## amorphous In-Ga oxide (In:Ga = 2:1), In atom (bonded to 5 O; 3.10 Å from the defect) at interstitial H (charge -1; as a hydroxyl; nearest metals Ga at 2.5 Å, In at 2.7 Å, In at 2.8 Å, In at 3.0 Å and In at 3.1 Å)
r2SCAN results
remark: such values missed their lab check, which had only other elements; a learned potential made the glass; it may ionize in a larger cell; metals trap two of the electrons, and in HSE06 such forms are almost never as stable as charge +1; includes a lasting rearrangement of the glass
quadrupole coupling C_Q of ¹¹⁵In: -165 MHz
field-gradient asymmetry η: 0.28

## amorphous In-Ga-Zn oxide (In:Ga:Zn = 1:1:2), In atom (with a share of the trapped electrons; neighbours O at 2.15, 2.25, 2.26, 2.26 and 2.47 Å; nearest metal Zn at 2.60 Å; 4.14 Å from the defect) at interstitial H (charge -1; as a hydroxyl; nearest metals Zn at 2.5 Å, Zn at 2.5 Å, Zn at 2.7 Å, Ga at 2.8 Å and In at 3.1 Å)
HSE06 on r²SCAN geometries results
remark: such values missed their lab check, which had only other elements; a learned potential made the glass; it may ionize in a larger cell; metals trap two of the electrons, and in HSE06 such forms are almost never as stable as charge +1; includes a lasting rearrangement of the glass
quadrupole coupling C_Q of ¹¹⁵In: 93 MHz
field-gradient asymmetry η: 0.74

## amorphous In-Ga-O with In:Ga = 1:2, In atom (neighbours O at 2.04, 2.12, 2.15 and 2.30 Å; H at 1.81 Å; nearest metal Ga at 3.25 Å; 1.81 Å from the defect) at interstitial H (charge -1; as H on metal; nearest metals In at 1.8 Å, In at 1.9 Å, Ga at 2.6 Å, Ga at 3.0 Å and Ga at 3.1 Å)
r2SCAN results
remark: such values missed their lab check, which had only other elements; a learned potential made the glass; usually not the lowest form at this charge; includes a lasting rearrangement of the glass
quadrupole coupling C_Q of ¹¹⁵In: -303 MHz
field-gradient asymmetry η: 0.51

## amorphous In-Zn oxide (In:Zn = 1:2), In atom (bonded to 5 O; 3.10 Å from the defect) at an O vacancy with one H 2.4 Å away (charge -1; as H on metal; the missing O was bonded to 2 In and 2 Zn; the metals nearest to the vacant site are In at 1.8 Å, Zn at 2.2 Å, In at 2.4 Å, Zn at 2.4 Å and Zn at 3.5 Å)
LAK on r²SCAN geometries results
remark: such values missed their lab check, which had only other elements; a learned potential made the glass; it may ionize in a larger cell; metals trap two of the electrons, and in HSE06 such forms are almost never as stable as charge +1
quadrupole coupling C_Q of ¹¹⁵In: -147 MHz

## amorphous In-Zn oxide (In:Zn = 5:1), In atom (bonded to 6 O; 3.76 Å from the defect) at an O vacancy holding one H (charge -1; as H on metal; the missing O was bonded to 4 In; nearest metals In at 2.0 Å, In at 2.2 Å, In at 2.3 Å, In at 2.4 Å and Zn at 3.3 Å)
LAK on r²SCAN geometries results
remark: such values missed their lab check, which had only other elements; a learned potential made the glass; it may ionize in a larger cell; metals trap two of the electrons, and in HSE06 such forms are almost never as stable as charge +1
quadrupole coupling C_Q of ¹¹⁵In: 169 MHz

## amorphous In-Ga-Zn oxide (In:Ga:Zn = 10:1:1), In atom (bonded to 6 O; 2.29 Å from the defect) at an O vacancy (charge +2; the missing O was bonded to 4 In; nearest metals In at 2.0 Å, In at 2.2 Å, In at 2.3 Å, In at 2.3 Å and Ga at 3.4 Å)
LAK on r²SCAN geometries results
remark: such values missed their lab check, which had only other elements; a learned potential made the glass
quadrupole coupling C_Q of ¹¹⁵In: -132 MHz

## amorphous In-Ga-Zn oxide (In:Ga:Zn = 3:1:1), In atom (bonded to 6 O; 3.71 Å from the defect) at an O vacancy holding one H (charge +1; as H on metal; the missing O was bonded to 4 In; nearest metals In at 2.1 Å, In at 2.2 Å, In at 2.6 Å, In at 2.6 Å and In at 3.7 Å)
r2SCAN results
remark: such values missed their lab check, which had only other elements; a learned potential made the glass; the sign means little, as η is near 1
quadrupole coupling C_Q of ¹¹⁵In: 183 MHz
field-gradient asymmetry η: 0.96

## amorphous In-Zn-O with In:Zn = 1:5, In atom (bonded to 6 O; 2.74 Å from the defect) at interstitial H (charge +1; as a hydroxyl; nearest metals Zn at 2.3 Å, Zn at 2.4 Å, In at 2.5 Å, In at 2.7 Å and Zn at 2.9 Å)
r2SCAN results
remark: such values missed their lab check, which had only other elements; a learned potential made the glass
quadrupole coupling C_Q of ¹¹⁵In: -235 MHz
field-gradient asymmetry η: 0.58

## amorphous In-Ga-O with In:Ga = 3:1, In atom (bonded to 5 O; 2.94 Å from the defect) at an O vacancy holding two H (charge +2; as one H on metal and a hydroxyl; the missing O was bonded to 3 In and 1 Ga; nearest metals Ga at 2.0 Å, In at 2.1 Å, In at 2.2 Å, In at 2.4 Å and In at 3.6 Å)
r2SCAN results
remark: such values missed their lab check, which had only other elements; a learned potential made the glass
quadrupole coupling C_Q of ¹¹⁵In: 232 MHz
field-gradient asymmetry η: 0.78

## amorphous InGaZnO_x (In/Ga/Zn molar ratio 1/3/2), In atom (bonded to 6 O; 3.78 Å from the defect) at an O vacancy holding one H (charge +1; as H on metal; the missing O was bonded to 2 Ga and 2 Zn; nearest metals Zn at 1.7 Å, Ga at 1.9 Å, Ga at 2.3 Å, Zn at 2.4 Å and Ga at 3.4 Å)
HSE06 on r²SCAN geometries results
remark: such values missed their lab check, which had only other elements; a learned potential made the glass
quadrupole coupling C_Q of ¹¹⁵In: -245 MHz

## amorphous In-Zn oxide (In:Zn = 2:1), In atom (bonded to 4 O at 2.05 to 2.08 Å), defect-free, quenched sample 7
LAK on r²SCAN geometries results
remark: such values missed their lab check, which had only other elements; a learned potential made the glass
quadrupole coupling C_Q of ¹¹⁵In: 170 MHz

## amorphous form of InGaZnO4, In atom (bonded to 6 O; 3.96 Å from the defect) at an O vacancy with one H 4.0 Å away (charge -1; as H on metal; the missing O was bonded to 1 In, 1 Ga and 1 Zn; the metals nearest to the vacant site are Ga at 1.4 Å, In at 1.7 Å, Zn at 2.2 Å, Zn at 3.3 Å and In at 3.5 Å)
HSE06 on r²SCAN geometries results
remark: such values missed their lab check, which had only other elements; a learned potential made the glass; metals trap two of the electrons, and in HSE06 such forms are almost never as stable as charge +1
quadrupole coupling C_Q of ¹¹⁵In: -155 MHz

## amorphous InGaZnO_x (In/Ga/Zn molar ratio 2/1/1), In atom (bonded to 6 O; 3.43 Å from the defect) at an O vacancy holding one H (charge +1; as H on metal; the missing O was bonded to 1 In and 2 Ga; nearest metals Ga at 1.7 Å, Ga at 2.2 Å, In at 2.3 Å, In at 3.0 Å and Zn at 3.4 Å)
LAK on r²SCAN geometries results
remark: such values missed their lab check, which had only other elements; a learned potential made the glass
quadrupole coupling C_Q of ¹¹⁵In: -172 MHz

## amorphous InGaZnO_x (In/Ga/Zn molar ratio 2/1/3), In atom (bonded to 6 O; 3.78 Å from the defect) at an O vacancy holding one H (charge -1; as H on metal; the missing O was bonded to 2 In and 1 Ga; nearest metals Ga at 2.0 Å, In at 2.4 Å, In at 2.4 Å, Zn at 3.1 Å and Ga at 3.1 Å)
r2SCAN results
remark: such values missed their lab check, which had only other elements; a learned potential made the glass; it may ionize in a larger cell; metals trap two of the electrons, and in HSE06 such forms are almost never as stable as charge +1; includes a lasting rearrangement of the glass
quadrupole coupling C_Q of ¹¹⁵In: 174 MHz
field-gradient asymmetry η: 0.81

## amorphous In-Ga oxide (In:Ga = 1:5), In atom (bonded to 5 O; 3.90 Å from the defect) at interstitial H (charge -1; as a hydroxyl; nearest metals Ga at 2.3 Å, Ga at 2.5 Å, Ga at 2.6 Å, Ga at 2.7 Å and Ga at 2.9 Å)
LAK on r²SCAN geometries results
remark: such values missed their lab check, which had only other elements; a learned potential made the glass; metals trap two of the electrons, and in HSE06 such forms are almost never as stable as charge +1; includes a lasting rearrangement of the glass
quadrupole coupling C_Q of ¹¹⁵In: -251 MHz

## amorphous InGaZnO_x (In/Ga/Zn molar ratio 5/1/3), In atom (bonded to 6 O; 3.70 Å from the defect) at interstitial H (charge -1; as H on metal; nearest metals In at 1.8 Å, In at 1.9 Å, Zn at 2.8 Å, Ga at 2.9 Å and Zn at 3.2 Å)
HSE06 on r²SCAN geometries results
remark: such values missed their lab check, which had only other elements; a learned potential made the glass; usually not the lowest form at this charge
quadrupole coupling C_Q of ¹¹⁵In: -156 MHz

## amorphous InGaZnO_x (In/Ga/Zn molar ratio 2/3/1), In atom (bonded to 6 O at 2.11 to 2.39 Å), defect-free, quenched sample 8
r²SCAN with semicore states results
remark: such values missed their lab check, which had only other elements; a learned potential made the glass; the sign means little, as η is near 1
quadrupole coupling C_Q of ¹¹⁵In: 158 MHz

## amorphous InGaZnO_x (In/Ga/Zn molar ratio 4/1/1), In atom (bonded to 6 O; 3.43 Å from the defect) at interstitial H (charge -1; as H on metal; nearest metals In at 1.8 Å, In at 3.1 Å, In at 3.4 Å, In at 3.5 Å and In at 3.5 Å)
r2SCAN results
remark: such values missed their lab check, which had only other elements; a learned potential made the glass; usually not the lowest form at this charge
quadrupole coupling C_Q of ¹¹⁵In: 193 MHz
field-gradient asymmetry η: 0.33

## amorphous In-Zn-O with In:Zn = 1:1, In atom (bonded to 5 O; to 6 O without the defect; 3.18 Å from the defect) at an O vacancy holding two H (charge +2; as one H on metal and a hydroxyl; the missing O was bonded to 3 In and 1 Zn; nearest metals Zn at 1.8 Å, In at 2.2 Å, In at 2.3 Å, In at 2.8 Å and In at 3.0 Å)
HSE06 on r²SCAN geometries results
remark: such values missed their lab check, which had only other elements; a learned potential made the glass
quadrupole coupling C_Q of ¹¹⁵In: 183 MHz

## amorphous InGaZnO_x (In/Ga/Zn molar ratio 1/4/1), In atom (bonded to 5 O and 1 H; to 6 O without the defect; 1.87 Å from the defect) at an O vacancy holding one H (charge +1; as H on metal; the missing O was bonded to 1 In, 1 Ga and 1 Zn; nearest metals Ga at 1.9 Å, In at 2.1 Å, Zn at 2.2 Å, Ga at 3.5 Å and Zn at 3.6 Å)
LAK on r²SCAN geometries results
remark: such values missed their lab check, which had only other elements; a learned potential made the glass
quadrupole coupling C_Q of ¹¹⁵In: 166 MHz

## amorphous In-Ga oxide (In:Ga = 1:1), In atom (neighbours O at 2.06, 2.10, 2.16 and 2.21 Å; H at 1.80 Å; nearest metal Ga at 3.14 Å; 1.8 Å from the defect) at an O vacancy holding two H (charge 0; as two H on metals; the missing O was bonded to 3 In and 1 Ga; nearest metals In at 1.9 Å, In at 2.1 Å, Ga at 2.4 Å, In at 2.5 Å and In at 3.9 Å)
HSE06 on r²SCAN geometries results
remark: such values missed their lab check, which had only other elements; a learned potential made the glass
quadrupole coupling C_Q of ¹¹⁵In: -187 MHz
field-gradient asymmetry η: 0.60

## amorphous InGaZnO_x (In/Ga/Zn molar ratio 3/2/1), In atom (bonded to 5 O; 3.70 Å from the defect) at an O vacancy holding one H (charge -1; as H on metal; the missing O was bonded to 1 In, 1 Ga and 2 Zn; nearest metals Ga at 1.8 Å, Zn at 1.8 Å, In at 2.4 Å, Zn at 2.4 Å and Ga at 2.6 Å)
HSE06 on r²SCAN geometries results
remark: such values missed their lab check, which had only other elements; a learned potential made the glass; it may ionize in a larger cell; metals trap two of the electrons, and in HSE06 such forms are almost never as stable as charge +1
quadrupole coupling C_Q of ¹¹⁵In: 131 MHz

## amorphous InGaZnO_x (In/Ga/Zn molar ratio 5/1/6), In atom (bonded to 5 O; to 6 O without the defect; 2.62 Å from the defect) at interstitial H (charge -1; as a hydroxyl; nearest metals In at 2.6 Å, In at 2.6 Å, In at 2.6 Å, Ga at 2.7 Å and Zn at 2.9 Å)
r2SCAN results
remark: such values missed their lab check, which had only other elements; a learned potential made the glass; it may ionize in a larger cell; metals trap two of the electrons, and in HSE06 such forms are almost never as stable as charge +1; includes a lasting rearrangement of the glass
quadrupole coupling C_Q of ¹¹⁵In: -214 MHz
field-gradient asymmetry η: 0.69

## amorphous InGaZnO_x (In/Ga/Zn molar ratio 2/1/2), In atom (bonded to 6 O; to 5 O without the defect; 2.73 Å from the defect) at an O vacancy holding one H (charge +1; as H on metal; the missing O was bonded to 2 In and 1 Zn; nearest metals In at 2.1 Å, Zn at 2.5 Å, Zn at 2.6 Å, In at 2.7 Å and Zn at 3.2 Å)
LAK on r²SCAN geometries results
remark: such values missed their lab check, which had only other elements; a learned potential made the glass
quadrupole coupling C_Q of ¹¹⁵In: 297 MHz